Simulation summary

* NaNi2Ga (space group P63/mmc): PBEsol formation energy -0.01 eV/atom
* silicon disulfide (space group P63/mmc): RPA@r2SCAN formation energy -0.28 eV/atom; vs lab value: SiS2 (Ibam): formation enthalpy -250.6 kJ/mol, or -0.8658 eV/atom (298 K)
* PtAuIn3 (space group P2/m): MACE-MPA-0 (machine-learned potential) formation energy -0.32 eV/atom
* Hf2WCr2Mo (space group C2/m): r²SCAN formation energy -0.01 eV/atom
* Co2TaSi2 (space group I4/mmm): PBEsol formation energy -0.57 eV/atom
* HfWTi3C5 (space group R3m): PET-MAD-S 1.6 (machine-learned potential) formation energy -0.85 eV/atom
* Cd6S2Se3Te (space group Cm): MACE-MPA-0 (machine-learned potential) formation energy -0.60 eV/atom
* InAl3SbAs3 (space group P1): r²SCAN formation energy -0.46 eV/atom
* Fe6GaSn (space group P-6m2): SevenNet-l3i5 (machine-learned potential) formation energy -0.09 eV/atom
* C22H15I2O6P (space group P1): LDA (remark: doubtful: it includes the strain energy of another functional's geometry) formation energy -0.30 eV/atom
* TaW3Se5Te3 (space group P3m1): PET-OMat-S (machine-learned potential) (remark: doubtful: it includes the strain energy of another functional's geometry) formation energy -0.23 eV/atom
* Cs2NaBi (space group P63/mmc): HSE06 formation energy -0.43 eV/atom
* RuAg6Pd2 (space group Immm): r²SCAN (remark: doubtful) formation energy 0.17 eV/atom
* Fr4CaP2 (space group R-3m): PET-MAD-S 1.6 (machine-learned potential) formation energy -0.32 eV/atom
* Al2B2P3Sb (space group R3m): LAK (remark: doubtful: it includes the strain energy of another functional's geometry) formation energy -0.23 eV/atom
* Ta7Fe (space group Im-3m): PET-OMat-S (machine-learned potential) formation energy 0.03 eV/atom
* La2Co3RuGe4 (space group P-4m2): r²SCAN formation energy -0.58 eV/atom
* Mg2Mn2S3Se (space group R3m): PBEsol (remark: not the ground state) formation energy -0.85 eV/atom
* dipotassium disulfide (space group P-62m): LDA (remark: doubtful: it includes the strain energy of another functional's geometry) formation energy -1.05 eV/atom; vs lab value: formation enthalpy -432.2 kJ/mol for K2S2 (298 K)
* MoZrNbN2 (space group R3m): BEEF-vdW (remark: doubtful: it includes the strain energy of another functional's geometry) formation energy -0.90 eV/atom
* Ge6Pb2O (space group P-3m1): PBEsol formation energy 0.09 eV/atom
* Sr2Ni2Al (space group Immm): r²SCAN formation energy -0.17 eV/atom
* La3Al15Ge5O37 (space group Cc): MACE-MPA-0 (machine-learned potential) formation energy -2.79 eV/atom
* LaIn2O4 (space group Cmcm): SevenNet-0 (machine-learned potential) formation energy -2.04 eV/atom